First-principles data

We ran LDA on InRb₂H₅ (I4mm) and found that its mean electron mass is 0.71 m_e.